Ag2SiTe2Se (Cmc21) by HSE -> theoretical direct band gap 1.41 eV
CaGd2Te4 (P2/m) by Boltzmann equation in r2SCAN -> wave-like tunneling fraction of the lattice thermal conductivity at room temperature calculated with r2SCAN 2.95 %, r2SCAN average phonon linewidth-to-frequency ratio at room temperature 1.3 %
La2GeAs (Cmcm), (111) surface by r²SCAN -> E_vac − EF 3.09 eV
manganese orthotellurate (R-3) by r2SCAN+U with the gap of HSE06, with independent particles -> extinction coefficient k of the film at 365 nm 0.05, Re(ñ) of the film at 365 nm 2.10